Relaxed structures from a DFT study of these cases:
- the Zr-F pair (Zr on Cu's site and F on Cu's site) in Cu (Fm-3m); 108-site supercell
- Zr on Cu's site in Cu (Fm-3m); 108-site supercell
- F on Cu's site in Cu (Fm-3m); 108-site supercell

They can include metastable forms, forms that only their symmetry keeps from distorting, and reference structures, such as a clean host or a free molecule. Many lattices were held, and may come from another functional. Learned potentials proposed many of the starting structures, and made any amorphous part.

A supercell with Zr in place of Cu and F in place of Cu (106 Cu, 1 F and 1 Zr atoms), relaxed in r2SCAN:
108
Lattice="0 0 10.7158 10.7158 0 0 0 10.7158 0" pbc="T T T"
Cu 10.715 0.03 0.005
Cu 1.797 1.795 0.002
Cu 5.364 1.779 0.002
Cu 8.999 1.844 0.003
Cu 0.024 3.606 0.001
Cu 3.569 3.576 0.001
Cu 7.154 3.561 0.002
Cu 5.35 5.346 0.002
Cu 1.79 5.354 0
Cu 8.923 5.38 0.001
Cu 0.007 7.139 0
Cu 3.539 7.118 0.001
Cu 7.11 7.143 0.006
Cu 1.766 8.937 0.001
Cu 5.296 8.862 0.003
Zr 7.36 10.499 0.006
Cu 3.582 10.707 0.002
Cu 1.782 0.003 1.783
Cu 0.029 1.818 1.807
Cu 3.57 1.788 1.781
Cu 7.161 1.813 1.822
Cu 1.793 3.581 1.783
Cu 5.357 3.572 1.78
Cu 8.941 3.592 1.793
Cu 3.563 5.349 1.783
Cu 0.001 5.368 1.782
Cu 7.141 5.362 1.784
Cu 1.777 7.142 1.783
Cu 5.327 7.114 1.808
Cu 8.926 7.126 1.827
Cu 0.018 8.935 1.824
Cu 3.552 8.919 1.793
Cu 5.331 10.7 1.822
Cu 9.035 0.088 1.995
Cu 7.053 8.826 2.001
Cu 0.064 0.007 3.634
Cu 3.55 0.01 3.579
Cu 7.135 0.01 3.592
Cu 1.803 1.805 3.573
Cu 5.346 1.798 3.569
Cu 8.943 1.854 3.635
Cu 0.021 3.591 3.574
Cu 3.569 3.574 3.565
Cu 7.135 3.593 3.579
Cu 5.34 5.339 3.573
Cu 8.941 5.343 3.583
Cu 1.788 5.355 3.566
Cu 0.009 7.136 3.57
Cu 3.554 7.121 3.574
Cu 7.137 7.08 3.636
Cu 1.801 8.918 3.583
Cu 5.288 8.917 3.636
Cu 8.945 8.915 3.605
Cu 1.817 0.01 5.358
Cu 5.34 0.018 5.357
Cu 8.937 0.013 5.356
Cu 0.03 1.813 5.357
Cu 3.572 1.803 5.357
Cu 7.127 1.803 5.357
Cu 1.799 3.583 5.358
Cu 5.341 3.571 5.358
Cu 8.94 3.607 5.357
Cu 3.561 5.342 5.358
Cu 7.134 5.326 5.358
Cu 0.018 5.358 5.358
Cu 1.786 7.124 5.358
Cu 5.331 7.112 5.357
Cu 8.948 7.121 5.357
Cu 0.024 8.912 5.356
Cu 3.537 8.919 5.357
Cu 7.131 8.923 5.357
Cu 0.064 0.006 7.08
Cu 3.552 0.01 7.137
Cu 7.137 0.009 7.125
Cu 1.803 1.804 7.142
Cu 5.348 1.796 7.146
Cu 8.943 1.857 7.077
Cu 0.021 3.59 7.141
Cu 7.135 3.591 7.138
Cu 5.34 5.339 7.143
Cu 8.941 5.34 7.131
Cu 1.789 5.354 7.149
Cu 0.01 7.136 7.143
Cu 3.555 7.121 7.141
Cu 7.137 7.079 7.08
Cu 1.804 8.918 7.13
Cu 5.286 8.917 7.077
Cu 8.945 8.916 7.105
Cu 3.571 3.572 7.151
Cu 9.04 0.106 8.714
Cu 7.037 8.822 8.71
Cu 1.782 0.006 8.935
Cu 0.033 1.821 8.913
Cu 3.573 1.786 8.936
Cu 7.162 1.809 8.899
Cu 1.796 3.58 8.933
Cu 5.358 3.57 8.937
Cu 8.94 3.591 8.925
Cu 3.564 5.347 8.933
Cu 0.005 5.365 8.934
Cu 7.139 5.362 8.936
Cu 1.781 7.139 8.933
Cu 5.324 7.111 8.913
Cu 8.928 7.109 8.878
Cu 0.035 8.934 8.881
Cu 3.553 8.92 8.924
Cu 5.336 10.699 8.899
F 8.781 9.024 10.584

A supercell with Zr in place of Cu and F in place of Cu (106 Cu, 1 F and 1 Zr atoms), relaxed in r2SCAN:
108
Lattice="0 0 10.7158 10.7158 0 0 0 10.7158 0" pbc="T T T"
F 2.935 0 0
Zr 7.172 0 0
Cu 10.662 0 0
Cu 5.289 1.841 0
Cu 1.754 1.857 0
Cu 9.005 1.879 0
Cu 0.025 3.62 0
Cu 3.555 3.603 0
Cu 7.152 3.571 0
Cu 1.793 5.358 0
Cu 5.366 5.358 0
Cu 8.932 5.358 0
Cu 0.025 7.096 0
Cu 3.555 7.112 0
Cu 7.152 7.145 0
Cu 9.005 8.837 0
Cu 1.754 8.859 0
Cu 5.289 8.875 0
Cu 5.289 0 1.841
Cu 0.016 1.804 1.804
Cu 3.567 1.827 1.827
Cu 1.789 3.588 1.805
Cu 5.348 3.59 1.796
Cu 8.94 3.598 1.807
Cu 0.008 5.358 1.8
Cu 3.569 5.358 1.795
Cu 7.14 5.358 1.787
Cu 1.789 7.128 1.805
Cu 5.348 7.126 1.796
Cu 8.94 7.118 1.807
Cu 0.016 8.912 1.804
Cu 3.567 8.889 1.827
Cu 1.754 0 1.857
Cu 9.005 0 1.879
Cu 7.146 1.86 1.86
Cu 7.146 8.856 1.86
Cu 0.025 0 3.62
Cu 3.555 0 3.603
Cu 7.152 0 3.571
Cu 1.789 1.805 3.588
Cu 5.348 1.796 3.59
Cu 8.94 1.807 3.598
Cu 0.003 3.584 3.584
Cu 3.57 3.591 3.591
Cu 7.14 3.604 3.604
Cu 1.786 5.358 3.583
Cu 5.352 5.358 3.58
Cu 8.933 5.358 3.585
Cu 0.003 7.132 3.584
Cu 3.57 7.124 3.591
Cu 7.14 7.112 3.604
Cu 1.789 8.911 3.588
Cu 5.348 8.92 3.59
Cu 8.94 8.908 3.598
Cu 1.793 0 5.358
Cu 5.366 0 5.358
Cu 8.932 0 5.358
Cu 0.008 1.8 5.358
Cu 3.569 1.795 5.358
Cu 7.14 1.787 5.358
Cu 1.786 3.583 5.358
Cu 5.352 3.58 5.358
Cu 8.933 3.585 5.358
Cu 0.003 5.358 5.358
Cu 3.569 5.358 5.358
Cu 7.14 5.358 5.358
Cu 1.786 7.133 5.358
Cu 5.352 7.136 5.358
Cu 8.933 7.13 5.358
Cu 0.008 8.915 5.358
Cu 3.569 8.921 5.358
Cu 7.14 8.929 5.358
Cu 0.025 0 7.096
Cu 3.555 0 7.112
Cu 7.152 0 7.145
Cu 1.789 1.805 7.128
Cu 5.348 1.796 7.126
Cu 8.94 1.807 7.118
Cu 0.003 3.584 7.132
Cu 3.57 3.591 7.124
Cu 7.14 3.604 7.112
Cu 1.786 5.358 7.133
Cu 5.352 5.358 7.136
Cu 8.933 5.358 7.13
Cu 0.003 7.132 7.132
Cu 3.57 7.124 7.124
Cu 7.14 7.112 7.112
Cu 1.789 8.911 7.128
Cu 5.348 8.92 7.126
Cu 8.94 8.908 7.118
Cu 9.005 0 8.837
Cu 1.754 0 8.859
Cu 5.289 0 8.875
Cu 0.016 1.804 8.912
Cu 3.567 1.827 8.889
Cu 7.146 1.86 8.856
Cu 1.789 3.588 8.911
Cu 5.348 3.59 8.92
Cu 8.94 3.598 8.908
Cu 0.008 5.358 8.915
Cu 3.569 5.358 8.921
Cu 7.14 5.358 8.929
Cu 1.789 7.128 8.911
Cu 5.348 7.126 8.92
Cu 8.94 7.118 8.908
Cu 0.016 8.912 8.912
Cu 3.567 8.889 8.889
Cu 7.146 8.856 8.856

A supercell with Zr in place of Cu and F in place of Cu (106 Cu, 1 F and 1 Zr atoms), relaxed in r2SCAN:
108
Lattice="0 0 10.7158 10.7158 0 0 0 10.7158 0" pbc="T T T"
Cu 1.798 1.784 0.006
Cu 5.277 1.858 0.011
Cu 0.037 3.602 0.003
Cu 3.542 3.605 0
Cu 7.144 3.571 0.005
Cu 1.789 5.356 0.002
Cu 5.355 5.364 0.003
Cu 8.933 5.373 0.016
Cu 0.038 7.11 0.002
Cu 3.535 7.113 0.003
Cu 7.142 7.156 0.003
Cu 9.006 8.842 0.014
Cu 5.279 8.857 -0.001
Cu 0.024 1.797 1.792
Cu 3.555 1.796 1.802
Cu 1.791 3.578 1.794
Cu 5.342 3.596 1.8
Cu 8.944 3.59 1.797
Cu 0.015 5.355 1.797
Cu 3.561 5.359 1.798
Cu 7.139 5.363 1.788
Cu 1.786 7.132 1.798
Cu 5.335 7.126 1.8
Cu 8.946 7.12 1.808
Cu 0.025 8.913 1.8
Cu 3.545 8.911 1.798
Cu 1.786 10.712 1.781
Cu 7.143 1.86 1.858
Cu 7.138 8.852 1.857
Cu 5.279 10.707 1.854
Cu 9.01 10.713 1.852
Cu 0.033 0.002 3.602
Cu 1.796 1.79 3.569
Cu 5.334 1.794 3.582
Cu 8.949 1.796 3.577
Cu 0.013 3.57 3.576
Cu 3.564 3.578 3.58
Cu 7.144 3.607 3.602
Cu 1.787 5.354 3.581
Cu 5.344 5.363 3.581
Cu 8.939 5.361 3.574
Cu 0.009 7.133 3.582
Cu 3.56 7.137 3.581
Cu 7.139 7.116 3.605
Cu 1.784 8.919 3.58
Cu 5.336 8.914 3.591
Cu 8.945 8.906 3.579
Cu 3.538 10.709 3.603
Cu 7.145 10.707 3.551
Cu 0.031 1.791 5.345
Cu 7.097 1.77 5.299
Cu 8.955 3.607 5.328
Cu 8.938 10.69 5.334
Cu 3.564 1.791 5.357
Cu 1.788 3.574 5.36
Cu 5.347 3.583 5.358
Cu 0.011 5.354 5.361
Cu 3.563 5.358 5.357
Cu 7.143 5.362 5.357
Cu 1.783 7.136 5.357
Cu 5.346 7.139 5.358
Cu 8.939 7.138 5.355
Cu 0.01 8.923 5.358
Cu 3.556 8.921 5.359
Cu 7.144 8.934 5.357
Cu 1.785 10.714 5.36
Cu 5.356 10.708 5.363
F 8.567 1.922 6.912
Cu 1.781 1.795 7.137
Cu 5.331 1.801 7.129
Cu 0.026 3.588 7.139
Cu 3.566 3.582 7.138
Cu 7.11 3.654 7.129
Cu 1.797 5.365 7.136
Cu 5.341 5.37 7.139
Cu 8.946 5.364 7.136
Cu 0.011 7.137 7.135
Cu 3.564 7.136 7.138
Cu 7.146 7.116 7.114
Cu 1.793 8.911 7.137
Cu 5.333 8.906 7.127
Cu 8.951 8.92 7.125
Cu 0.045 10.709 7.11
Cu 3.537 10.714 7.115
Cu 7.123 10.677 7.168
Cu 1.78 0.004 8.928
Cu 5.287 0.006 8.855
Cu 9.017 0 8.859
Cu 0.025 1.805 8.917
Cu 3.551 1.801 8.917
Cu 7.153 1.865 8.877
Cu 1.788 3.579 8.922
Cu 5.347 3.591 8.922
Cu 8.956 3.624 8.946
Cu 0.015 5.358 8.92
Cu 3.563 5.359 8.925
Cu 7.148 5.368 8.94
Cu 1.785 7.134 8.922
Cu 5.341 7.129 8.92
Cu 8.952 7.125 8.917
Cu 0.02 8.917 8.915
Cu 3.547 8.919 8.918
Cu 7.155 8.853 8.862
Zr 7.15 0 10.714
Cu 10.709 0 10.71
Cu 9.008 1.861 10.701
Cu 1.784 8.931 10.714
Cu 3.579 10.713 10.711
